{"compound": "Ba3UVS6", "space_group": "R-3c", "method": "r2SCAN+rVV10", "sizes of spin moments (with spin-orbit coupling, U) [μB]": 1.89, "sizes of spin moments (with spin-orbit coupling, V) [μB]": 2.24}
{"compound": "UTl3F7", "space_group": "Cm", "method": "r2SCAN+U", "sizes of spin moments (with spin-orbit coupling, U) [μB]": 1.56, "net spin moment (with spin-orbit coupling) [μB per formula unit]": 1.90}
{"compound": "CoBiF6", "space_group": "P-1", "method": "r2SCAN+U", "sizes of spin moments (with spin-orbit coupling, Co) [μB]": 3.15}
{"compound": "Co2TeO3Cl2", "space_group": "P21/m", "method": "r2SCAN+U+rVV10", "sizes of spin moments (with spin-orbit coupling, Co) [μB]": 2.55}